DFT results

Formula, Space group, Case, measured, Method, Remark, Work function [eV]
Co3Cu3Al2, R-3m, "(10-10) surface, 5.8 Å film", -, PBEsol, -, 4.53
trigonal TiSSe, No. 156, "2D sheet, 3-layer", -, PBEsol, doubtful, 5.60
cubic LiAg2Ge, No. 225, "(110) face, 6.8 Å slab", -, LDA, -, 4.49
TiNiGe2, Pmn21, "(100) surface, 7.7 Å film", -, r2SCAN, -, 4.42
orthorhombic TiCoSi, No. 62, "(100) face, 12.2 Å slab", -, PBEsol, -, 4.86
B2 AuMg, Pm-3m, "(110) surface, 18.4 Å film", -, PBE+D3, -, 4.16
tetragonal Mn2NiAu, No. 123, "(110) face, 6.3 Å slab", -, LDA, -, 4.57
hcp Y, No. 194, "(0001) face, 11.1 Å slab", "Y (hcp, P63/mmc): work function = 3.1 eV (polycrystal)", WC, -, 3.30
MnP-type PtGe, No. 62, "(001) face, 9.1 Å slab", -, PBEsol, -, 4.76
Pd4Se, P-421c, "(001) surface, 8.5 Å film", -, PBEsol, -, 4.85
θ-TaN, No. 187, "(11-20) face, 7.4 Å slab", "TaN (phase not stated): work function = 4.3 eV (film, approximate, gate metal)", r2SCAN, -, 4.57
TaMoSe4, Cm, "sheet, 1 layer", -, LDA, -, 5.65